Calculated properties

* ScY₇O₄ [No. 5]: r2SCAN average bond length from Sc to its 3 closest atoms 2.266 angstrom, average bond length from Y to its 3 closest atoms 2.416 angstrom
* Sc₅ZrC₃ [No. 8]: r2SCAN average bond length from Sc to its 3 closest atoms 2.304 angstrom, average bond length from Zr to its 3 closest atoms 2.227 angstrom